Computed values

r2SCAN predicts that B replacing Al (BAl) in silver aluminate (AgAlO2) [P63/mmc, hexagonal] (substituted fraction x = 1/8) (remark: doubtful) has a substitutional energy of 4.33 eV. PBEsol gives Ge replacing Bi (GeBi) in BiMnNa [P4/nmm, tetragonal] (substituted fraction x = 1/8) a substitutional energy of 0.33 eV.